{"formula": "bare Ge(100) p(2×2) surface with tilted dimers", "case": "surface Ge atom (bonded to 3 Ge, and to Si of the adsorbate; 0.4 Å below the adsorbate-free surface's top heavy atom) beside reacted SiH2Cl2 (split into ClH2Si (on Ge) and Cl (on Ge)), adsorbed at an areal density of 0.78/nm²", "xc": "PBEsol ΔSCF on r2SCAN+rVV10 geometries", "remark": "its lab check passed, but had no case like this; a 3p hole stands in for the 3d one; other products may be lower", "germanium 3d5/2 ionisation energy referred to the adsorbate-free surface's vacuum level after calibration against a single measured line [eV]": 33.88, "germanium 3d5/2 core-electron binding energy shift (ΔCEBE) from the same level in the substrate [eV]": 0.06}